{"formula": "cubic Laves phase Pd2Ca", "xc": "r2SCAN", "total magnetic moment per atom [Bohr magnetons per atom]": 0.00}